Computed values

compound & space group & case & method & remark & substitutional energy [eV] \\
\hline
RbLi2BiCl6 & R-3 & Sb substituting for Bi, 1 in 4 & r2SCAN & - & 0.75 \\
triclinic Cd₆S₄SeTe & P1 & Cd-site In (next to 2 S, 1 Se and 1 Te), 1 out of 12 & AM05 & doubtful: it includes the strain energy of another functional's geometry & 0.70 \\
monoclinic Ti₄MoBi & C2/m & Bi-site Pb, 1 out of 6 & rev-vdW-DF2 & doubtful: it includes the strain energy of another functional's geometry & 0.13 \\
cubic Rb₃OI & Pm3̄m & I-site Br, 1 out of 7 & SevenNet-0 (machine-learned potential) & - & -0.41 \\